{"formula": "Mo3RuNi2Si3", "sg": "P3m1", "xc": "DFT (PBE)", "cell parameter a [Å]": 3.955, "c-axis length [Å]": 10.11}